1. amorphous Si$_{2}$N$_{2}$O network, reaction Si-O + H2S → Si-SH + H-O of one molecule with one Si-O bond, one bond chosen for a low TS, 1.63 Å long, coordination 3 O + 1 N at the attacked Si and 2 Si at the leaving O, angle at that O 122°: PBE0-D3(BJ) on r²SCAN+rVV10 geometries (remark: barely checked against measurements; a learned potential made the glass; probably about 0.2 eV too low, to judge by coupled cluster on molecules; the attacked bond doesn't fully break) relative TS energy ΔE$_{TS}$ (w.r.t. the gas-phase reactant and guest-free glass) 1.04 eV, E$_{TS}$ − E(lowest state of the molecule beside the bond) 1.14 eV